Calculated properties

Within r2SCAN+rVV10, HfSn3S7Se in P3m1 is found to have a theoretical band gap E_g of 1.07 eV.
In4AuSb5 in Imm2 (in the unit cell of In4GaSb5) was studied in DFT (r2SCAN) (remark: without LO-TO splitting), where its highest phonon wavenumber at q = 0 (without LO–TO splitting) equals 171 1/cm.
SrCaAlTaO6 in F-43m was studied in DFT-LDA, where its m_e* equals 0.69 m_e.
CoRh7 in Fm-3m was studied in HISS (remark: not the ground state), where its B_0 equals 265 GPa.
Within PBEsol+DMFT, inverse Heusler Fe2CoSi in F-43m is found to have a maximum dynamically screened moment of a d shell in the paramagnetic state of 2.431 Bohr magnetons and a maximum short-time (τ = 0) d-shell moment of 2.669 Bohr magnetons.
ordered PbSnS1.5Se0.5 in Pm was studied in PET-OMat-S (machine-learned potential), where its B_0 equals 36 GPa.
ordered InTa0.5Nb0.5O4 in P2 was studied in r2SCAN+D3(BJ) (remark: without LO-TO splitting), where its highest phonon wavenumber at q = 0 (without LO–TO splitting) equals 821 1/cm.
WAlSeS3 in Amm2 was studied in DFT (r2SCAN), where its mean atomic volume equals 19.9 Å3/atom.